Simulation summary

r2SCAN predicts that GeS12Si5 (C2) has a highest zone-center phonon frequency of the computed cell of 599.5 cm-1 and an enthalpy of mixing ΔH_mix from the Fdd2 end members GeS2 and SiS2 of -1.647 meV per atom. r2SCAN+D3(BJ) gives LiNbO3 (P-1) a highest zone-center phonon frequency of the computed cell of 790.3 cm-1. PET-OMAD-S (machine-learned potential) predicts that Hf2InMg (C2/m) has a highest zone-center phonon frequency of the computed cell of 261.0 cm-1. Stillinger-Weber (force field) gives ordered Zn0.5Cd0.5S0.5Se0.5 (Cm) a highest zone-center phonon frequency of the computed cell of 428.3 cm-1 and an enthalpy of mixing ΔH_mix from the Cm end members Cd2SSe and Zn2SSe of 15.90 meV per atom. PET-OMAD-S (machine-learned potential) gives HgPbS2 (P-4m2) a highest zone-center phonon frequency of the computed cell of 257.5 cm-1. PBEsol gives FSeY (P4/nmm) a highest zone-center phonon frequency of the computed cell of 323.4 cm-1. r2SCAN gives Cu2HgSnSSe3 (Cm) a highest zone-center phonon frequency of the computed cell of 307.3 cm-1. rev-vdW-DF2 predicts that Ag2SiTe4Zn (I-42m) has a highest zone-center phonon frequency of the computed cell of 324.4 cm-1. SG4 gives CaOPSc (Pmma) a highest zone-center phonon frequency of the computed cell of 532.9 cm-1. rVV10 predicts that C4FeO4 (Ibam) has a highest zone-center phonon frequency of the computed cell of 2088 cm-1. HSE06 gives ordered Si0.5Sn0.25Ge0.25 (Cc) a highest zone-center phonon frequency of the computed cell of 492.1 cm-1 and an enthalpy of mixing ΔH_mix from the C2/c end members SiGe and SiSn of 9.834 meV per atom. r2SCAN gives BrCl5KNaTe (P1) a highest zone-center phonon frequency of the computed cell of 267.3 cm-1 and an enthalpy of mixing ΔH_mix from the P312 end members KNaTeBr6 and KNaTeCl6 of 0.075 meV per atom. r2SCAN gives ordered In0.25Ga0.25Al0.5P (I-4) a highest zone-center phonon frequency of the computed cell of 448.2 cm-1 and an enthalpy of mixing ΔH_mix from the I-42d end members InAlP2 and GaAlP2 of 8.260 meV per atom. r2SCAN gives AgAl2LaPt2 (Cccm) a highest zone-center phonon frequency of the computed cell of 365.8 cm-1. PBEsol predicts that ordered Mg0.25Cd0.75Se0.25Te0.75 (C2) (at the lattice parameters of MgMn3SeTe3) has a highest zone-center phonon frequency of the computed cell of 328.9 cm-1. r2SCAN predicts that Bi3Mg4SbSr2 (Amm2) has a highest zone-center phonon frequency of the computed cell of 298.0 cm-1 and an enthalpy of mixing ΔH_mix from the I4/mmm end members SrMg2Bi2 and SrMg2Sb2 of 1.011 meV per atom.